Computed values

Na₂Si₂Se₅ [No. 63], (100) plane strained biaxially by -2.25%
functional: PBEsol
reciprocal of the direction-averaged inverse hole effective mass: 0.733 m_e
E_strained − E_unstrained: 2.914 meV/atom
half-trace of the in-plane stress tensor (compression negative): -0.696 GPa

rock salt KF, under uniaxial strain of +2% in the [001] direction, other dimensions fixed
functional: PBE+D3(BJ)
remark: doubtful
reciprocal of the direction-averaged inverse hole effective mass: 2.828 m_e

BN [F-43m], at 6 GPa
functional: revPBE
reciprocal of the direction-averaged inverse hole effective mass: 0.524 m_e

cubic PbTiO₃
functional: LDA (VWN)
reciprocal of the direction-averaged inverse hole effective mass: 0.415 m_e

In₃Se₂S [No. 8], (100) plane strained biaxially by -1%
functional: LDA
reciprocal of the direction-averaged inverse hole effective mass: 0.117 m_e
E_strained − E_unstrained: 1.126 meV/atom
half-trace of the in-plane stress tensor (compression negative): -0.685 GPa

Ti₄Pt₃NiGe₄ [No. 160]
functional: PBEsol
reciprocal of the direction-averaged inverse hole effective mass: 0.799 m_e

Ga3Al2BN6 [P3m1], on the lattice of Sc3Al2BN6
functional: PBE
reciprocal of the direction-averaged inverse hole effective mass: 0.462 m_e

Be₃MgS₂Te₂ [No. 160]
functional: r2SCAN
reciprocal of the direction-averaged inverse hole effective mass: 0.388 m_e

HfGeSi₂O₈ [No. 156], at 3 GPa
functional: BLYP
reciprocal of the direction-averaged inverse hole effective mass: 1.681 m_e

In2O3 [R-3], +1.8% shear strain between [0001] and [11-20]
functional: r2SCAN
remark: doubtful
reciprocal of the direction-averaged inverse hole effective mass: 1.938 m_e

Cs₂PbSnI₆ [No. 123]
functional: PBE
reciprocal of the direction-averaged inverse hole effective mass: 0.097 m_e

ScInAl₂O₆ [No. 146], -4.5% [0001] uniaxial strain
functional: revTPSS
reciprocal of the direction-averaged inverse hole effective mass: 0.860 m_e